Computed values

At the HSE06 ΔSCF on r2SCAN+rVV10 geometries level, a C atom (in a molecule with no bond to the surface; bonded to H and 2 C) of intact adsorbed acetylacetone (enol) on non-crystalline SiO₂ carrying 4.1 OH per nm² of surface (coverage 0.69 per nm²) (remark: not checked against measurements; one small patch, and a learned potential made the glass; the surface is metastable, as it has a lower form) shows a C 1s core-level shift with respect to the C bound to H and 2 C atoms in gaseous Hacac of -0.09 eV.